First-principles data

Crystal; Symmetry; Case; Functional; Remark; Result
monoclinic ZrHfO4; Pc, #7; Si dopant on a Hf site next to a C dopant on an O site (Si_Hf–C_O), polar orthorhombic phase, Hf and Zr in alternate (001) planes, charge +4, at a 4-fold site of O, C1 symmetry, local vibrational mode: the 4th highest of 5; r2SCAN meta-GGA; its lab check passed, but had no case like this; "¹²C→¹³C isotope shift of the harmonic frequency for the defect's C atom -2.9 cm^-1; Δω_harm (²⁸Si→³⁰Si at defect Si) -6.8 cm^-1"
amorphous InGaZnO4 of low density (5.24 g/cm³); -; "Zn atom (bonded to 4 O; 2.44 Å from the defect) at interstitial H (charge -1; as H on metal; nearest metals Ga at 1.6 Å, Zn at 2.4 Å, Zn at 2.4 Å, Zn at 2.8 Å and In at 3.0 Å)"; r2SCAN meta-GGA; "such values missed their lab check; a learned potential made the glass; usually not the lowest form at this charge"; "⁶⁷Zn quadrupole coupling C_Q (eQV_zz/h) -15.3 MHz; quadrupolar asymmetry 0.35"